Calculated properties

According to HSE06 hybrid DFT, HgCd3Se2Te2 (#38) has a computed smallest direct gap of 0.864 eV.

At the PET-OMat-S (machine-learned potential) level, Sc5TiIn2N2 (I4/mmm) shows a transverse speed of sound in a polycrystal of 4.000 km/s and an elastic Debye temperature of 508.1 K.